{"formula": "ThOSe (thorium oxide selenide)", "sg": "P4/nmm", "case": "Y_Th", "xc": "HSE06", "(−/0) charge transition level above the VBM [eV]": 0.01, "(−/0) charge transition level below the CBM [eV]": 1.60}
{"formula": "N3WY", "sg": "C2/c", "case": "N_i", "xc": "DD-RSH-CAM", "remark": "further charges may be stable", "(+/3+) charge transition level above the VBM [eV]": 1.19, "(+/3+) charge transition level below the CBM [eV]": 2.55, "(0/+) charge transition level above the VBM [eV]": 1.82, "(0/+) charge transition level below the CBM [eV]": 1.93, "(−/0) charge transition level above the VBM [eV]": 2.12, "(−/0) charge transition level below the CBM [eV]": 1.62}
{"formula": "Cs3PmPr2S6", "sg": "C2/m", "case": "Mn_Pm", "xc": "r²SCAN+rVV10 with HSE06 band edges", "remark": "4f levels left out", "(+/3+) charge transition level above the VBM [eV]": 0.31, "(+/3+) charge transition level below the CBM [eV]": 2.69, "(0/+) charge transition level above the VBM [eV]": 1.06, "(0/+) charge transition level below the CBM [eV]": 1.95, "(−/0) charge transition level above the VBM [eV]": 1.36, "(−/0) charge transition level below the CBM [eV]": 1.64}
{"formula": "ZnGa2O4 (zinc gallium oxide)", "sg": "Imma", "case": "O_i", "xc": "HSE06", "remark": "further charges may be stable", "(2−/0) charge transition level above the VBM [eV]": 2.75, "(2−/0) charge transition level below the CBM [eV]": 0.62}